| Compound | Symmetry | Case | experiment | Functional | Result |
|---|---|---|---|---|---|
| GaMo₂Nb | P4₂/mmc | - | - | r2SCAN meta-GGA | formation energy from the elements -0.2 eV per atom |
| NiK₂Te | Amm2 | ISPIN = 1 | - | r2SCAN+rVV10 | calculated bandgap energy 0.3 eV |
| Y₂C₂O₁₀S | C2 | - | - | G0W0 with spin-orbit coupling | calculated bandgap energy 8.9 eV |
| cesium silver bismuth iodide (Cs₂AgBiI₆) | I4/m | - | - | HSE06 hybrid DFT | calculated smallest valence-to-conduction band separation at the same k-point 2.62 eV |
| HgW2AsS3 | P-6m2 | - | - | HSE06 with spin-orbit coupling | HSE06 spin splitting at the conduction band minimum 39 meV; bandgap calculated using HSE06 with SOC 0.86 eV; spin splitting at the top of the valence band with the HSE06 hybrid functional 495 meV; HSE06+SOC band gap indirectness (E_dir − Eg) 0.00 eV; valley splitting Δv of the valence band edge at the HSE06 level 495 meV |
| Hf₂TlN₃ | R3̄m | - | - | r2SCAN+rVV10 | planar-surface αs 65 %; −ε1/ε2 at 633 nm 0.00; reflectance at 633 nm 21 % |
| Zr2Te5S | Pm | - | - | r2SCAN+D4 | formation energy from the elements -0.9 eV per atom |
| HfNaK₃Te₄ | Pnma | - | - | r2SCAN+rVV10 | formation energy from the elements -1.1 eV per atom |
| Nb₂MgO₄ | Pm | - | - | r2SCAN meta-GGA | volume 11 Å³/atom |
| YNa₃I₆ | R3 | - | - | r2SCAN+rVV10 | volume 38 Å³/atom |
| Cs₃HTe | Pm3̄m | - | - | r2SCAN meta-GGA | calculated bandgap energy 2.8 eV |
| BiSnLi₂ | P4/mmm | wavelength: 633, thickness: 10 | - | PBEsol, for the best-conducting or the mean polarisation | energy of the lowest-lying plasmon mode for the most conducting or the mean polarization 13.61 eV |
| filled skutterudite Fe₄CaSb₁₂ | - | - | band gap 0 eV (filled skutterudite, a metal, no gap) | r2SCAN meta-GGA | calculated bandgap energy 0.0 eV |
| Ti₂FeS₄ | Fd3̄m | - | Ti2FeS4 (heideite, C2/m): density 3.95 g/cm³ | r2SCAN meta-GGA | crystal density 3.61 g/cm^3; energy above the convex hull of competing phases 39 meV/atom; cohesive energy 4.99 eV per atom; density of states at the Fermi level 0.74 per eV per atom |
| Cs2KPtGe4 | Pmmn | - | - | a learned potential, on a structure that the potential relaxed and DFT didn't | volume after relaxation with a machine-learning interatomic potential instead of DFT 32.65 Å³/atom; energy of formation ΔEf from a machine-learned interatomic potential at the geometry optimized with that potential rather than DFT -0.235 eV per atom; ML-potential decomposition energy (negative if stable, structure relaxed by the potential and not by DFT) 72 meV/atom |
| rhombohedral lead phosphate | - | - | Pb3(PO4)2 (C2/c): density 7.45 g/cm³ | r2SCAN+rVV10 | crystal density 7.78 g/cm^3; energy above the convex hull of competing phases 5 meV/atom; cohesive energy 5.12 eV per atom |
| Ti5N3S2 | R-3m | - | - | r2SCAN meta-GGA | formation energy from the elements -1.8 eV per atom |
| strontium thorate (SrThO₃) | Pnma | - | - | HSE06 hybrid DFT | calculated bandgap energy 5.5 eV |
| YAg2ScF12 | P-1 | - | - | r2SCAN meta-GGA | formation energy from the elements -2.7 eV per atom |
| TiCeO₄ | P2₁/c | - | - | r2SCAN meta-GGA | formation energy from the elements -3.5 eV per atom |
| Hf₂GaSr₂N₅ | P3m1 | - | - | r2SCAN+rVV10 | crystal density 8.17 g/cm^3; cohesive energy 5.86 eV per atom |
| Al₃CuPd₂Lu₃ | P6̄2m | - | - | r2SCAN meta-GGA | volume 18 Å³/atom |
| zinc indium sulfide (ZnIn₂S₄) | P3m1 | - | - | r2SCAN with independent particles and r2SCAN's gap, where absorption reaches 1 per μm | photon energy at which the absorption coefficient reaches 1 μm⁻¹ 1.17 eV |
| GaYH | Cmcm | - | - | r2SCAN meta-GGA | net spin moment 0.0 μ_B/atom |
| HgBrF | P3̄m1 | - | - | GW (G₀W₀@r2SCAN) | calculated bandgap energy 4.0 eV |
| KNi3In5 | P6/mmm | - | - | r2SCAN meta-GGA | volume 24 Å³/atom |
| MgZr2Te | Fm-3m | - | - | r2SCAN+rVV10, for the best-conducting or the mean polarisation | energy of the lowest-lying plasmon mode for the most conducting or the mean polarization 17.26 eV |
| InYTeSe | R3m | - | - | r2SCAN+rVV10 | formation energy from the elements -1.3 eV per atom |
| Cu₂ScGe₂ | I4/mmm | - | - | r2SCAN meta-GGA | crystal density 6.72 g/cm^3; energy above the convex hull of competing phases 47 meV/atom; density of states at the Fermi level 0.21 per eV per atom |
| KSb(BO3)2 | R-3 | temperature: 300 | - | r2SCAN meta-GGA | four-phonon contribution to the total scattering rate of heat-carrying phonons at 300 K (BTE, r2SCAN) 9 %; phonon mean free path at 50% cumulative lattice thermal conductivity at 300 K (BTE, r2SCAN) 42.0 nm |
| FeReW | P3m1 | - | - | r2SCAN meta-GGA | current spin polarization -14 %; ħω_p (minimum over directions) 5.49 eV; highest Drude plasma frequency along any direction 5.53 eV; resistivity scaling figure of merit ρ0 × λ 11.3 10⁻¹⁶ Ω m²; ρλ figure of merit along the optimum axis 11.2 10⁻¹⁶ Ω m²; ρ × λ (worst-case axis) 11.5 10⁻¹⁶ Ω m² |
| SnCdBi₂O₆ | Pc | - | - | r2SCAN meta-GGA | volume 14 Å³/atom |